{"compound": "2H-aluminum nitride", "system": "hydrogen–titanium defect pair (H_{i}–Ti_{Al}), charge -1, spin 1/2, about Cs symmetry, nucleus: Ti with 1 H at 1.73 Å and 4 N at 1.99 to 2.13 Å, part of the defect and with the most spin", "method": "r2SCAN on HSE06 geometries", "remark": "transition-metal guests' couplings missed their lab check; the orbital term is left out, and may be large; in a test radical the isotropic part was over 25% off the all-electron value", "⁴⁷Ti anisotropic hyperfine coupling b (A∥ = a + 2b) [MHz]": -12.6}
{"compound": "HZO", "space_group": "Pc", "system": "titanium–gallium defect pair (TiHf–GaHf), polar orthorhombic phase, Hf and Zr in alternate (001) planes, charge 0, spin 1/2, about C1 symmetry, nucleus: Ti with 7 O at 1.85 to 2.38 Å, part of the defect, 1.85 Å from the atom with the most spin", "method": "HSE06", "remark": "transition-metal guests' couplings missed their lab check; a lower, rearranged state exists; the orbital term is left out, and may be large", "⁴⁷Ti anisotropic hyperfine coupling b (A∥ = a + 2b) [MHz]": 0.25}